Computed values

r2SCAN+rVV10 gives FeGeF6 (R-3) a heat of formation of -2.57 eV atom⁻¹.